DFT results

Ir₃Zn₅ (#65) by r²SCAN -> occupation n_5d per Ir atom 8.5, occupied Ir 5d band center relative to the Fermi level -2.43 eV, occupation n_3d per Zn atom 10, occupied Zn 3d band center relative to the Fermi level -7.29 eV
C₁₉H₁₄NOPS (#2) by r2SCAN+rVV10 -> average QTAIM charge of C -0.09 e, average QTAIM charge of H 0.07 e, average QTAIM charge of P 3.25 e, average QTAIM charge of O -1.51 e, average QTAIM charge of N -1.26 e, average QTAIM charge of S 0.25 e
YRh6P4 (P-6) by r²SCAN -> shortest Rh–P bond length 2.27 Å, shortest Y–P bond length 2.92 Å
HfTaCu (#129) by r²SCAN -> 450 nm reflectance 55 %, 550 nm reflectance 52 %, 633 nm reflectance 51 %, 650 nm reflectance 50 %
La₂CoAuN (#123) by r²SCAN (remark: metallic, and in good metals electrons carry most of the heat) -> K/G 2.41, v_l 4.21 km/s, sound velocity v_T (shear mode) 2.18 km/s, average speed of sound 2.44 km/s, Debye temperature T_D 265 K, minimal lattice thermal conductivity (k_min) 0.64 W/(m·K)
RbPuBrCl3 (C2/m) by r2SCAN+rVV10 -> E_above_hull 44 meV per atom, E_coh 3.98 eV/atom, density 4.66 g/cm^3, energy of formation including the spin-orbit interaction -2.303 eV/atom
Ba₂Pt₆GeAs (#166) by r²SCAN -> G 30.3 GPa, elastic modulus (E) 83.7 GPa, Poisson ratio (ν) 0.38, density 12.2 g/cm^3, B 118 GPa, universal elastic anisotropy index 0.86
Li₅Si₂As₄ (#12) by r²SCAN -> ΔH_f -0.54 eV/atom
GdYO₂ (#194) by r²SCAN -> G 52.6 GPa, elastic modulus (E) 136 GPa, Poisson ratio (ν) 0.29, density 6.30 g/cm^3, B 106 GPa, universal elastic anisotropy index 0.31
Ba₆AsS₃Br₂ (#12) by r2SCAN+rVV10 -> shortest Ba–S bond length 3.14 Å, shortest Ba–As bond length 3.23 Å, shortest Ba–Br bond length 3.37 Å
Sr2La4As3N2 (I4/mmm) by r2SCAN+rVV10 -> plasma frequency ω_p 1.98 eV, √⟨v_F²⟩ 4.08 ×10⁵ m/s, ρ·λ 54.1 ×10⁻¹⁶ Ω m², lowest free-carrier plasma energy 0.37 eV, largest intraband plasma frequency 2.41 eV, ρλ along the most favorable axis 36.6 ×10⁻¹⁶ Ω m²
LaSbS₃ (#62) by r2SCAN+SOC -> spin splitting of the valence band 0.00 meV, valence-band spin-splitting strength α_v 0.00 eV Å, spin-splitting energy ΔE (CB) 0.00 meV, spin-splitting coefficient α_CB 0.00 eV Å
LiAg₅F₈ (#5) by HSE06 -> calculated band-gap energy 1.42 eV
SeS2 (P1) by r2SCAN+rVV10 -> elastic constant C45 0.7 GPa, elastic constant C46 -0.1 GPa, elastic constant C56 -0.4 GPa
Dy₂RhSi₃ (#194) by r²SCAN -> average QTAIM charge of Dy 1.62 e, average QTAIM charge of Rh -1.45 e, average QTAIM charge of Si -0.60 e
Ca2Pd3Ga2 (C2/m) by r²SCAN -> N(E_F) 0.41 per eV per atom
Mn₂Rh₃Sn (#65) by r²SCAN -> ΔH_f -0.53 eV/atom
Ba₄YBi₃O₁₂ (#229) by r²SCAN -> unscreened Drude plasma frequency ħω_p 1.78 eV, energy of the lowest plasmon mode 0.98 eV, extent of the optically clear region above the plasmon energy 0.59 eV, solar energy absorption of an opaque layer 80 %, VLT (10 nm film) 78 %, interband ε_2 averaged over 800–2500 nm 1.1
CrBr₂F₂ (#65) by r2SCAN+U+rVV10 shifted to the HSE06 gap -> direct absorption onset at α = 10 μm⁻¹ 1.07 eV, photovoltaic efficiency limit of a 0.5 μm film from direct optical transitions 29.9 %
Rb2CeBr6 (P21/c) by r2SCAN+rVV10 -> energy offset between the first and second valence bands 0.00 eV
TiGeO3 (I4/m) by r2SCAN+U+rVV10 -> in-plane (ab) electron effective mass 2.2 mₑ, effective mass of electrons along the crystallographic c axis 0.51 mₑ
Y₈PdGe₃Te₄ (#166) by r2SCAN+rVV10 -> interband contribution to ε_2 at 3 eV 10, interband contribution to ε_2 at 5 eV 9.5
Sr₂IrPtN (#123) by r²SCAN -> shortest Ir–N bond length 1.86 Å, shortest Sr–N bond length 2.69 Å, shortest Sr–Pt bond length 3.27 Å
BaMnO4 (P212121) by r2SCAN+U -> electron effective mass 11.00 mₑ
GaAl₂As₃ (#9) by r²SCAN -> V_zz(Ga) 0.164 ×10²¹ V/m², Ga quadrupolar asymmetry parameter η_Q 0.90, absolute value of eQV_zz/h at the gallium nucleus 0.677 MHz, highest-frequency Ga NQR line 0.381 MHz
TaIrTe₄ (#31) by r2SCAN+rVV10 -> occupation n_5d per Ir atom 7.9, occupied Ir 5d band center relative to the Fermi level -3.65 eV, occupation n_5d per Ta atom 4.0, occupied Ta 5d band center relative to the Fermi level -3.10 eV, occupation n_5s per Te atom 1.8, occupied Te 5s band center relative to the Fermi level -11.83 eV
CaAu2InAl (P4/nmm) by r²SCAN -> bulk modulus K 80 GPa
Zr₅Pb₃Sb (#193) by r²SCAN -> calculated band-gap energy 0.00 eV
CaAgP (P21/m) by r²SCAN -> b-axis hole effective mass 0.077 mₑ, m_h* at 4° from [10−1] 0.43 mₑ, effective hole mass along a direction tilted 26° from the normal to the b–c plane 0.73 mₑ
Fe₃CoP₄ (#6) by r²SCAN -> elastic constant C44 160 GPa, elastic constant C55 155 GPa, elastic constant C66 152 GPa, elastic constant C15 0.7 GPa, elastic constant C25 4.0 GPa, elastic constant C35 1.6 GPa
BaPdIn₆ (#123) by r²SCAN -> G 24.4 GPa, elastic modulus (E) 63.4 GPa, Poisson ratio (ν) 0.30, density 7.28 g/cm^3, B 52.4 GPa, universal elastic anisotropy index 0.06
Ba₂PtAs₃ (#69) by r2SCAN+rVV10 -> real part of the dielectric function at 633 nm 6.6, imaginary part of the dielectric function at 633 nm 14